DFT results

1. C40 VSi2 (P6222), r2SCAN structure: PBEsol + Boltzmann transport with a constant mean free path (remark: not checked against measurements) three-axis average of the transverse orbital MR at a field-mean free path product of 100 T nm 0.84 %, three-axis average of the transverse orbital MR at a field-mean free path product of 1000 T nm 34 %, longitudinal orbital magnetoresistance Δρ/ρ at Bℓ = 100 T nm, averaged over three axes 0.47 %, longitudinal orbital magnetoresistance Δρ/ρ at Bℓ = 1000 T nm, averaged over three axes 19 %
2. NaCu4Sb2 (#166), r2SCAN structure: LAK + Boltzmann transport with a constant mean free path (remark: not checked against measurements) three-axis average of the transverse orbital MR at a field-mean free path product of 100 T nm 1.5 %, three-axis average of the transverse orbital MR at a field-mean free path product of 1000 T nm 48 %, longitudinal orbital magnetoresistance Δρ/ρ at Bℓ = 100 T nm, averaged over three axes 1.3 %, longitudinal orbital magnetoresistance Δρ/ρ at Bℓ = 1000 T nm, averaged over three axes 22 %
3. SrPtIn2 (#63), r2SCAN structure, axes a < c < b: r2SCAN + Boltzmann transport with a constant mean free path (remark: not checked against measurements) three-axis average of the transverse orbital MR at a field-mean free path product of 100 T nm 1.7 %, three-axis average of the transverse orbital MR at a field-mean free path product of 1000 T nm 45 %, longitudinal orbital magnetoresistance Δρ/ρ at Bℓ = 100 T nm, averaged over three axes 0.55 %, longitudinal orbital magnetoresistance Δρ/ρ at Bℓ = 1000 T nm, averaged over three axes 14 %
4. BaRu3Sn6 (#63), r2SCAN structure, axes c < a < b: r2SCAN + Boltzmann transport with a constant mean free path (remark: not checked against measurements) three-axis average of the transverse orbital MR at a field-mean free path product of 100 T nm 2.8 %, three-axis average of the transverse orbital MR at a field-mean free path product of 1000 T nm 97 %, longitudinal orbital magnetoresistance Δρ/ρ at Bℓ = 100 T nm, averaged over three axes 0.93 %, longitudinal orbital magnetoresistance Δρ/ρ at Bℓ = 1000 T nm, averaged over three axes 16 %
5. ZrGeTe (P4/nmm), r2SCAN structure: LAK + Boltzmann transport with a constant mean free path (remark: not checked against measurements) three-axis average of the transverse orbital MR at a field-mean free path product of 100 T nm 3.9 %, three-axis average of the transverse orbital MR at a field-mean free path product of 1000 T nm 130 %, longitudinal orbital magnetoresistance Δρ/ρ at Bℓ = 100 T nm, averaged over three axes 3.0 %, longitudinal orbital magnetoresistance Δρ/ρ at Bℓ = 1000 T nm, averaged over three axes 55 %
6. La3B2N4 (#71), r2SCAN structure, axes a < b < c: LAK + Boltzmann transport with a constant mean free path (remark: not checked against measurements) three-axis average of the transverse orbital MR at a field-mean free path product of 100 T nm 0.35 %, three-axis average of the transverse orbital MR at a field-mean free path product of 1000 T nm 16 %, longitudinal orbital magnetoresistance Δρ/ρ at Bℓ = 100 T nm, averaged over three axes 0.089 %, longitudinal orbital magnetoresistance Δρ/ρ at Bℓ = 1000 T nm, averaged over three axes 5.2 %
7. ZrPd (Cmcm), r2SCAN structure, axes a < c < b: r2SCAN + SOC + Boltzmann transport with a constant mean free path (remark: not checked against measurements; the lattice has imaginary phonons at 295 K in one or more functionals) three-axis average of the transverse orbital MR at a field-mean free path product of 100 T nm 1.1 %, three-axis average of the transverse orbital MR at a field-mean free path product of 1000 T nm 34 %, longitudinal orbital magnetoresistance Δρ/ρ at Bℓ = 100 T nm, averaged over three axes 0.56 %, longitudinal orbital magnetoresistance Δρ/ρ at Bℓ = 1000 T nm, averaged over three axes 16 %
8. LaPdAs (P63/mmc), r2SCAN structure: PBEsol + Boltzmann transport with a constant mean free path (remark: not checked against measurements) three-axis average of the transverse orbital MR at a field-mean free path product of 100 T nm 2.0 %, three-axis average of the transverse orbital MR at a field-mean free path product of 1000 T nm 110 %, longitudinal orbital magnetoresistance Δρ/ρ at Bℓ = 100 T nm, averaged over three axes 0.067 %, longitudinal orbital magnetoresistance Δρ/ρ at Bℓ = 1000 T nm, averaged over three axes 1.4 %